First-principles data

When Pb4GeTe5 (space group I4/mmm) is calculated with r2SCAN+rVV10 (remark: doubtful: it includes the strain energy of another functional's geometry), the formation energy per atom is -0.38 eV atom⁻¹.

We ran PBEsol on InAl2P3 (indium aluminum phosphide) (space group Imm2) (+1.2% biaxial strain parallel to (001)) and found that its E_strain is 2.125 meV per atom and its mean in-plane normal stress in the tension-positive convention is 1.312 GPa.

We ran SCAN on L12 Pt3Ag (space group Pm-3m) (+2.4% biaxial strain parallel to (001)) and found that its density of states within about 0.2 eV of the Fermi energy is 0.808 states/eV per atom and its mean carrier speed at the Fermi energy is 4.472 10⁵ m/s.

We ran PBEsol on the Ca-Hg-Pb compound Ca2HgPb (space group Fm-3m) and found that its formation energy per atom is -0.66 eV atom⁻¹.